Simulation summary

α-cristobalite SiO2(101) with 4.9 single silanols per nm², adsorbed product of the step O-Mo(NtBu)2(NMe2)* + NH3 → O-Mo(NtBu)2(NH2)* + HNMe2 (earlier: Mo(NtBu)2(NMe2)2 binds at O-H and loses NMe2 as HNMe2), coverage 0.61 per nm²
functional: r²SCAN on r²SCAN+rVV10 geometries
remark: the product may have lower forms
vacuum level with the adsorbate relative to that of the adsorbate-free surface: -0.81 eV

bare (100)-oriented silicon surface with asymmetric dimers in a primitive (2×2) pattern, surface Si atom (bonded to 3 Si, and to O of the adsorbate; 0.5 Å below the adsorbate-free surface's top heavy atom) beside intact adsorbed iPrOH, adsorbate coverage of 0.85 per nm²
functional: HSE06 ΔSCF on r²SCAN+rVV10 geometries
Si 2p3/2 core ionization energy (relative to the vacuum level of the surface with no adsorbate, calibrated using one experimental peak): 105.32 eV
binding energy offset of the silicon 2p3/2 photoemission peak from the substrate's own peak: 1.02 eV

NiAl (space group Pm-3m), C trapped at a vacancy of Al, C next to 5 Ni and 1 Al, host Ni displaced off the lattice sites, including the vacancy's formation, C taken from diamond, removed Al referred to the pure element
functional: PBEsol on rescaled r²SCAN geometries
remark: not checked against measurements
E_sol (no ZPE): 3.91 eV

the reaction Pt(CH3)3(Cp)* → Pt(cyclo[CCHCHCHCH])(CH3)3* + H* on Si-terminated PtSi(011) (axes b < a < c)
functional: harmonic transition-state theory on r²SCAN+rVV10//rev-vdW-DF2
remark: the same calculation in rev-vdW-DF2 missed its lab check on barriers
log10(k_f/s⁻¹) at 200 °C: 6.9
log10(k_f/s⁻¹) at 300 °C: 7.8
log10(k_f/s⁻¹) at 400 °C: 8.5
log10 of the reverse rate constant in s⁻¹ at 300 °C, per site at unit coverages: -8.7
common logarithm of the reaction probability per molecule striking the surface from the gas at 300 °C: -1.2

AuAgCs₂Cl₆ (space group Fm-3m), r2SCAN lattice parameters and atomic positions
functional: HSE06 + Boltzmann transport with a constant mean free path
remark: not checked against measurements; without dispersion, so weakly bound layers or chains may lie too far apart
[ρ(B) − ρ(0)]/ρ(0) (orbital, B ⊥ J, mean of three axes, Bλ = 100 T nm): 2.3 %
[ρ(B) − ρ(0)]/ρ(0) (orbital, B ⊥ J, mean of three axes, Bλ = 1000 T nm): 47 %
three-axis-averaged longitudinal orbital magnetoresistance at Bλ = 100 T·nm: 0.54 %
three-axis-averaged longitudinal orbital magnetoresistance at Bλ = 1000 T·nm: 8.7 %

polar orthorhombic Hf₀.₅Zr₀.₅O₂ (space group 29) with cation-site Al at 6.25% and compensating O vacancies on 1.56% of the O sublattice, ε = -1% (biaxial), (001) film, Hf₁₅Zr₁₅Al₂O₆₃ SQS supercell, uniform P reversal, spacer and polar layers trading places
functional: r²SCAN+rVV10
mean anion shift relative to the cation sublattice: 0.467 Å
path-averaged effective charge of an anion: -2.00 e

indium gallium oxide (amorphous, 3 In per 1 Ga), Ga atom (bonded to 4 O at 1.84 to 1.88 Å), defect-free, melt-quenched sample 4
functional: LAK on r²SCAN geometries
remark: such values missed their lab check; a learned potential made the glass
C_Q (e²qQ/h) of ⁷¹Ga: 17.4 MHz

gas-phase reaction [SrH2]2 → 2 SrH2
functional: CCSD(T)//PBE0-D3(BJ)
remark: not checked against measurements
dissociation enthalpy at 298 K: 249.4 kJ/mol

SiCl₄* dissociation into SiCl₃* and Cl* on the Si-terminated C49-TiSi₂(021) surface (a < c < b)
functional: rev-vdW-DF2
remark: DFT didn't follow the whole path
Cl–Si distance in the transition state, breaking bond: 2.14 Å
magnitude of the TS imaginary frequency with the slab atoms held fixed: 99 cm-1
Bader charge on the adsorbate in the transition state (net): -0.28 e
ΔE_ZPE‡ for the forward reaction: -0.02 eV

*SiICH₃ → *SiCH₃ + *I on t-WSi₂(112) (tetragonal phase, Si-terminated)
functional: rev-vdW-DF2
remark: not checked against measurements
ΔE_rxn (species adsorbed separately): -0.28 eV

CH₃Cl adsorbed at the Ni-terminated (100) face of δ-Ni₂Si, with axes b < a < c
functional: rev-vdW-DF2
remark: this method missed its lab check
binding energy to the surface (negative if bound): -0.78 eV
E_form (ref. CH₄(g), HCl(g), H₂(g)): 0.07 eV

the gas-phase dissociative ionization e⁻ + Ge(SiCl3)Cl3 → Ge(SiCl3)Cl2 + Cl⁺ + 2 e⁻
functional: B2GP-PLYP-D3(BJ)//ωB97X-D3(BJ)
remark: not checked against measurements
0 K thermochemical limit for the reaction: 16.70 eV